Simulation summary

crystal & system & functional & remark & mean electrostatic potential at layer 2's atoms minus layer 1's (from the bottom) [mV] & mean electrostatic potential at layer 3's atoms minus layer 2's (from the bottom) [mV] & mean electrostatic potential at layer 4's atoms minus layer 3's (from the bottom) [mV] \\
\hline
few-layer MoS2 with 4 layers stacked as AbA–CaC–AbA–BcB & sites lettered from the bottom, anions in capitals & rev-vdW-DF2 & not checked against measurements & 70.1 & -61.9 & -71.2 \\